## TiTaSi2 (Immm)
OFR2 results
D(E) averaged from about 0.2 eV below to about 0.2 eV above EF: 0.441 states/eV per atom
Fermi velocity averaged over the Fermi surface: 5.770 10⁵ m/s

## Al3Rh3NiPd2Zn3 (Imm2)
PBEsol results
cell volume per atom: 13.1 Å³ per atom